{"formula": "F out-diffusion at the Co/Si-terminated CoSi2(110) surface", "case": "F overlayer of areal density 4.9 nm⁻² (4 atoms per cell), most weakly held atom rising from its optimal site 2.15 to 4.3 Å beneath the surface to its optimal site no more than 2.15 Å beneath it, remainder left adsorbed", "xc": "RPBE + harmonic transition-state theory on rescaled rev-vdW-DF2 geometries and vibrations", "remark": "not checked against measurements; metastable, as a structure with another adatom moved lies lower", "rate constant at 200 °C expressed as log₁₀(k/s⁻¹)": 3.6, "rate constant at 300 °C expressed as log₁₀(k/s⁻¹)": 5.2, "rate constant at 400 °C expressed as log₁₀(k/s⁻¹)": 6.4}
{"formula": "vitreous CaMgSi2O6", "case": "reaction Ca-O + NH3 → Ca-NH2 + H-O of one molecule with one Ca-O bond, calcium–oxygen bond of 2.36 Å taken as representative, attacked calcium with 6 O neighbours, leaving oxygen bonded to 1 Si, 1 Mg and 1 Ca at 104° and 129° to the bond", "xc": "transition-state theory on r2SCAN+rVV10", "remark": "not checked against measurements; a learned potential made the glass; other bonds change too; may be several orders of magnitude too high; the search is unsure in glasses with a metal; includes the molecule's move from another atom, where it may react more easily; the attacked bond doesn't fully break; no tunnelling or back reaction", "log10 rate coefficient (s⁻¹, molecule already at the bond, 25 °C)": -26.5}